Compound  Space group  System  Theory  Remark  Result  observed
TmNi2Al3  No. 191  -  r2SCAN+DMFT at 600 K with a fixed double counting, paramagnetic  4f levels left out; 4f moments left out  DMFT bandgap Eg in the PM phase 0.0 eV; DMFT mass enhancement 1.10; linear specific-heat coefficient γ (DMFT, per f.u.) 5.2 mJ/(mol K²); largest single-axis instantaneous local moment from dynamical mean-field theory 0.93 Bohr magnetons; largest screened local moment along one axis from paramagnetic DMFT 0.00 Bohr magnetons  -
Pr3Co3Ga  Cmcm  -  r2SCAN+DMFT at 600 K with a fixed double counting, paramagnetic  4f levels left out; 4f moments left out  DMFT bandgap Eg in the PM phase 0.0 eV; DMFT mass enhancement 1.50; linear specific-heat coefficient γ (DMFT, per f.u.) 37.3 mJ/(mol K²); instantaneous local moment from dynamical mean-field theory 1.476 Bohr magnetons; long-time local moment from DMFT 0.44 Bohr magnetons  -
VSn2  No. 70  u: 5.9, double counting: fixed, bands: pbesol, kelvin: 600  PBEsol+DMFT at 600 K with U = 5.9 eV and a fixed double counting, paramagnetic  -  DMFT bandgap Eg in the PM phase 0.0 eV; DMFT mass enhancement 1.57; linear specific-heat coefficient γ (DMFT, per f.u.) 9.8 mJ/(mol K²); largest screened local moment along one axis from paramagnetic DMFT 0.59 Bohr magnetons; largest single-axis instantaneous local moment from dynamical mean-field theory 2.03 Bohr magnetons  -
ZrMoN2  No. 62  double counting: following, bands: r2scan, kelvin: 600  r2SCAN+DMFT at 600 K, paramagnetic  -  DMFT bandgap Eg in the PM phase 0.0 eV; DMFT mass enhancement 1.06; linear specific-heat coefficient γ (DMFT, per f.u.) 2.6 mJ/(mol K²); largest screened local moment along one axis from paramagnetic DMFT 0.08 Bohr magnetons; largest single-axis instantaneous local moment from dynamical mean-field theory 1.674 Bohr magnetons  -
La2Rh6B  No. 225  -  PBEsol+DMFT at 600 K with a fixed double counting, paramagnetic  -  DMFT bandgap Eg in the PM phase 0.0 eV; DMFT mass enhancement 1.21; linear specific-heat coefficient γ (DMFT, per f.u.) 19.8 mJ/(mol K²); instantaneous local moment from dynamical mean-field theory 1.244 Bohr magnetons; long-time local moment from DMFT 0.11 Bohr magnetons  -
TiSnSb  No. 70  -  r2SCAN+DMFT at 600 K with a fixed double counting, paramagnetic  -  DMFT bandgap Eg in the PM phase 0.0 eV; DMFT mass enhancement 1.14; instantaneous local moment from dynamical mean-field theory 1.6 Bohr magnetons; long-time local moment from DMFT 0.15 Bohr magnetons  -
L12 MnNi3  -  -  PBEsol+DMFT at 600 K with a fixed double counting, paramagnetic  -  DMFT bandgap Eg in the PM phase 0.0 eV; largest single-axis instantaneous local moment from dynamical mean-field theory 3.61 Bohr magnetons; largest screened local moment along one axis from paramagnetic DMFT 3.42 Bohr magnetons  band gap 0 eV (ordered fcc, metallic, no gap)
HfTi3C4  Pm-3m  -  PBEsol+DMFT at 600 K with a fixed double counting, paramagnetic  -  DMFT bandgap Eg in the PM phase 0.0 eV; DMFT mass enhancement 1.00; linear specific-heat coefficient γ (DMFT, per f.u.) 2.7 mJ/(mol K²); largest single-axis instantaneous local moment from dynamical mean-field theory 1.48 Bohr magnetons; largest screened local moment along one axis from paramagnetic DMFT 0.10 Bohr magnetons  -
Fe3Ga3Ge2  No. 2  -  PBEsol+DMFT at 600 K with a fixed double counting, paramagnetic  -  DMFT bandgap Eg in the PM phase 0.0 eV; DMFT mass enhancement 2.16; linear specific-heat coefficient γ (DMFT, per f.u.) 42.2 mJ/(mol K²); largest single-axis instantaneous local moment from dynamical mean-field theory 2.04 Bohr magnetons; largest screened local moment along one axis from paramagnetic DMFT 1.15 Bohr magnetons  -
Ti4MoCo  No. 164  double counting: fixed, bands: r2scan, kelvin: 600  r2SCAN+DMFT at 600 K with a fixed double counting, paramagnetic  -  DMFT bandgap Eg in the PM phase 0.0 eV; DMFT mass enhancement 1.18; linear specific-heat coefficient γ (DMFT, per f.u.) 15.9 mJ/(mol K²); largest screened local moment along one axis from paramagnetic DMFT 0.13 Bohr magnetons; largest single-axis instantaneous local moment from dynamical mean-field theory 1.71 Bohr magnetons  -
α′-FeCo  -  double counting: fixed, bands: pbesol, kelvin: 600  PBEsol+DMFT at 600 K with a fixed double counting, paramagnetic  -  DMFT bandgap Eg in the PM phase 0.0 eV; largest screened local moment along one axis from paramagnetic DMFT 2.40 Bohr magnetons; largest single-axis instantaneous local moment from dynamical mean-field theory 2.67 Bohr magnetons  FeCo (phase not stated): band gap 0 eV (metallic, no gap)
Mn2ZnN  Cmcm  u: 6.8, double counting: fixed, bands: pbesol, kelvin: 600  PBEsol+DMFT at 600 K with U = 6.8 eV and a fixed double counting, paramagnetic  -  DMFT bandgap Eg in the PM phase 0.0 eV; largest screened local moment along one axis from paramagnetic DMFT 3.01 Bohr magnetons; largest single-axis instantaneous local moment from dynamical mean-field theory 3.33 Bohr magnetons  -
V3Se2  No. 139  -  PBEsol+DMFT at 600 K with a fixed double counting, paramagnetic  -  DMFT bandgap Eg in the PM phase 0.0 eV; DMFT mass enhancement 1.37; linear specific-heat coefficient γ (DMFT, per f.u.) 10.9 mJ/(mol K²); instantaneous local moment from dynamical mean-field theory 1.934 Bohr magnetons; long-time local moment from DMFT 0.32 Bohr magnetons  -
Mn4Al11  No. 2  -  PBEsol+DMFT at 600 K with a fixed double counting, paramagnetic  -  DMFT bandgap Eg in the PM phase 0.0 eV; DMFT mass enhancement 2.97; linear specific-heat coefficient γ (DMFT, per f.u.) 77.3 mJ/(mol K²); instantaneous local moment from dynamical mean-field theory 2.374 Bohr magnetons; long-time local moment from DMFT 1.49 Bohr magnetons  -
Sc2TiN3  P-3m1  double counting: following, bands: pbesol, kelvin: 600  PBEsol+DMFT at 600 K, paramagnetic  -  DMFT bandgap Eg in the PM phase 0.0 eV; DMFT mass enhancement 1.12; linear specific-heat coefficient γ (DMFT, per f.u.) 3.2 mJ/(mol K²); long-time local moment from DMFT 0.09 Bohr magnetons; instantaneous local moment from dynamical mean-field theory 1.37 Bohr magnetons  -
Mn4Co8Ga3Ge  R-3m  -  r2SCAN+DMFT at 600 K with a fixed double counting, paramagnetic  -  DMFT bandgap Eg in the PM phase 0.0 eV; largest single-axis instantaneous local moment from dynamical mean-field theory 3.52 Bohr magnetons; largest screened local moment along one axis from paramagnetic DMFT 3.32 Bohr magnetons  -
BaNiN  No. 62  double counting: fixed, bands: r2scan, kelvin: 600  r2SCAN+DMFT at 600 K with a fixed double counting, paramagnetic  -  DMFT bandgap Eg in the PM phase 0.0 eV  -
Mn3Co4Ge  No. 139  -  PBEsol+DMFT at 600 K with a fixed double counting, paramagnetic  -  DMFT bandgap Eg in the PM phase 0.0 eV; largest single-axis instantaneous local moment from dynamical mean-field theory 3.55 Bohr magnetons; largest screened local moment along one axis from paramagnetic DMFT 3.36 Bohr magnetons  -
Mn2Fe5Al  No. 123  double counting: fixed, bands: pbesol, kelvin: 600  PBEsol+DMFT at 600 K with a fixed double counting, paramagnetic  -  DMFT bandgap Eg in the PM phase 0.0 eV; largest screened local moment along one axis from paramagnetic DMFT 2.77 Bohr magnetons; largest single-axis instantaneous local moment from dynamical mean-field theory 3.12 Bohr magnetons  -
ZrMn6Ge6  P6/mmm  -  r2SCAN+DMFT at 600 K with a fixed double counting, paramagnetic  -  DMFT bandgap Eg in the PM phase 0.0 eV; largest single-axis instantaneous local moment from dynamical mean-field theory 2.50 Bohr magnetons; largest screened local moment along one axis from paramagnetic DMFT 1.72 Bohr magnetons  -
Hf2Co7  Fmmm  -  PBEsol+DMFT at 600 K with a fixed double counting, paramagnetic  -  DMFT bandgap Eg in the PM phase 0.0 eV; DMFT mass enhancement 1.82; linear specific-heat coefficient γ (DMFT, per f.u.) 95.2 mJ/(mol K²); largest single-axis instantaneous local moment from dynamical mean-field theory 1.53 Bohr magnetons; largest screened local moment along one axis from paramagnetic DMFT 0.60 Bohr magnetons  -
Ti3Nb2Mo  No. 11  -  PBEsol+DMFT at 600 K with a fixed double counting, paramagnetic  -  DMFT bandgap Eg in the PM phase 0.0 eV; DMFT mass enhancement 1.14; linear specific-heat coefficient γ (DMFT, per f.u.) 19.1 mJ/(mol K²); largest single-axis instantaneous local moment from dynamical mean-field theory 1.76 Bohr magnetons; largest screened local moment along one axis from paramagnetic DMFT 0.20 Bohr magnetons  -
TiVO3  No. 161  j: 0.2, double counting: fixed, kelvin: 600  r2SCAN+DMFT at 600 K with J = 0.2 eV and a fixed double counting, paramagnetic  -  DMFT bandgap Eg in the PM phase 0.0 eV; largest screened local moment along one axis from paramagnetic DMFT 1.27 Bohr magnetons; largest single-axis instantaneous local moment from dynamical mean-field theory 1.86 Bohr magnetons  -
hexagonal NiSb  -  -  PBEsol+DMFT at 600 K with a fixed double counting, paramagnetic  -  DMFT bandgap Eg in the PM phase 0.0 eV; DMFT mass enhancement 1.20; linear specific-heat coefficient γ (DMFT, per f.u.) 2.3 mJ/(mol K²); largest single-axis instantaneous local moment from dynamical mean-field theory 0.96 Bohr magnetons; largest screened local moment along one axis from paramagnetic DMFT 0.05 Bohr magnetons  -
ZrNiSb  Pnma  -  PBEsol+DMFT at 600 K with a fixed double counting, paramagnetic  -  DMFT bandgap Eg in the PM phase 0.0 eV; DMFT mass enhancement 1.11; linear specific-heat coefficient γ (DMFT, per f.u.) 4.0 mJ/(mol K²); largest single-axis instantaneous local moment from dynamical mean-field theory 0.95 Bohr magnetons; largest screened local moment along one axis from paramagnetic DMFT 0.03 Bohr magnetons  -
Fe3Al2Ge  P63/mmc  -  PBEsol+DMFT at 600 K with a fixed double counting, paramagnetic  -  DMFT bandgap Eg in the PM phase 0.0 eV; DMFT mass enhancement 3.15; linear specific-heat coefficient γ (DMFT, per f.u.) 125.2 mJ/(mol K²); largest single-axis instantaneous local moment from dynamical mean-field theory 2.03 Bohr magnetons; largest screened local moment along one axis from paramagnetic DMFT 1.22 Bohr magnetons  -
Nb6PtIn  No. 200  -  PBEsol+DMFT at 600 K with a fixed double counting, paramagnetic  -  DMFT bandgap Eg in the PM phase 0.0 eV; DMFT mass enhancement 1.13; linear specific-heat coefficient γ (DMFT, per f.u.) 37.6 mJ/(mol K²); instantaneous local moment from dynamical mean-field theory 1.744 Bohr magnetons; long-time local moment from DMFT 0.17 Bohr magnetons  -
cubic perovskite BaMoO3  Pm-3m  j: 0.1, double counting: following, bands: pbesol, kelvin: 600  PBEsol+DMFT at 600 K with J = 0.1 eV, paramagnetic  -  DMFT bandgap Eg in the PM phase 0.0 eV; DMFT mass enhancement 1.31; linear specific-heat coefficient γ (DMFT, per f.u.) 7.1 mJ/(mol K²); largest screened local moment along one axis from paramagnetic DMFT 0.24 Bohr magnetons; largest single-axis instantaneous local moment from dynamical mean-field theory 1.57 Bohr magnetons  -
FeCoB2  No. 31  double counting: fixed, bands: r2scan, kelvin: 600  r2SCAN+DMFT at 600 K with a fixed double counting, paramagnetic  -  DMFT bandgap Eg in the PM phase 0.0 eV; long-time local moment from DMFT 0.75 Bohr magnetons; instantaneous local moment from dynamical mean-field theory 1.837 Bohr magnetons  -
Dy4CoAl  No. 216  -  PBEsol+DMFT at 600 K with a fixed double counting, paramagnetic  4f levels left out; 4f moments left out  DMFT bandgap Eg in the PM phase 0.0 eV; DMFT mass enhancement 1.05; linear specific-heat coefficient γ (DMFT, per f.u.) 10.9 mJ/(mol K²); largest single-axis instantaneous local moment from dynamical mean-field theory 1.41 Bohr magnetons; largest screened local moment along one axis from paramagnetic DMFT 0.10 Bohr magnetons  -
orthorhombic Ti2NbAl  -  -  PBEsol+DMFT at 600 K with a fixed double counting, paramagnetic  -  DMFT bandgap Eg in the PM phase 0.0 eV; DMFT mass enhancement 1.15; linear specific-heat coefficient γ (DMFT, per f.u.) 8.1 mJ/(mol K²); largest single-axis instantaneous local moment from dynamical mean-field theory 1.75 Bohr magnetons; largest screened local moment along one axis from paramagnetic DMFT 0.12 Bohr magnetons  -
CaCo2B2  I4/mmm  double counting: fixed, bands: r2scan, kelvin: 600  r2SCAN+DMFT at 600 K with a fixed double counting, paramagnetic  -  DMFT bandgap Eg in the PM phase 0.0 eV; DMFT mass enhancement 1.14; linear specific-heat coefficient γ (DMFT, per f.u.) 1.7 mJ/(mol K²); largest screened local moment along one axis from paramagnetic DMFT 0.00 Bohr magnetons; largest single-axis instantaneous local moment from dynamical mean-field theory 1.35 Bohr magnetons  -